DFT results

r²SCAN run on glassy InGaZnO₄, Zn atom (bonded to 4 O; 3.64 Å from the defect) at an O vacancy holding one H (charge -1; as H on metal; the missing O was bonded to 2 Ga and 1 Zn; nearest metals Zn at 1.6 Å, Ga at 1.8 Å, Ga at 1.9 Å, Zn at 3.2 Å and In at 3.3 Å) (remark: such values missed their lab check; a learned potential made the glass; it may ionize in a larger cell; metals trap two of the electrons, and in HSE06 such forms are almost never as stable as charge +1; the sign means little, as η is near 1) finished: quadrupole coupling C_Q of ⁶⁷Zn = 16.7 MHz, field-gradient asymmetry η = 0.98